amorphous indium-gallium oxide (1:5 In:Ga), Ga atom (bonded to 4 O; 3.50 Å from the defect) at an O vacancy holding one H (charge -1; as H on metal; the missing O was bonded to 1 In and 2 Ga; nearest metals Ga at 1.3 Å, Ga at 2.0 Å, In at 2.2 Å, Ga at 3.5 Å and Ga at 3.6 Å); HSE06 on r2SCAN geometries (remark: such values missed their lab check; a learned potential made the glass; metals trap two of the electrons, and in HSE06 such forms are almost never as stable as charge +1); ⁷¹Ga quadrupolar coupling constant C_Q: 27.5 MHz